CCSD(T)//ωB97X-D3(BJ) run on the gas-phase dissociative ionization e⁻ + HfCl2(OMe) → HfCl2⁺ + OCH3 + 2 e⁻ (remark: not checked against measurements) finished: thermochemical threshold energy at 0 K = 12.89 eV
r2SCAN + Boltzmann transport with a constant mean free path run on Pd₇Se₂ [P2₁/c], r2SCAN structure, axes b < a < c (remark: not checked against measurements) finished: transverse orbital magnetoresistance Δρ/ρ (averaged over three axes, with field times mean free path at 100 T nm) = 3.8 %, transverse orbital magnetoresistance Δρ/ρ (averaged over three axes, with field times mean free path at 1000 T nm) = 77 %, longitudinal orbital magnetoresistance Δρ/ρ (averaged over three axes, with field times mean free path at 100 T nm) = 2.4 %, longitudinal orbital magnetoresistance Δρ/ρ (averaged over three axes, with field times mean free path at 1000 T nm) = 40 %